Cl$_{4}$Hf [C2/c] by PET-OMat-S+D3(BJ) (machine-learned potential) => formation energy per atom -2.1 eV atom⁻¹; vs experiment: Cl4Hf (P2/c): formation enthalpy -991.6 kJ/mol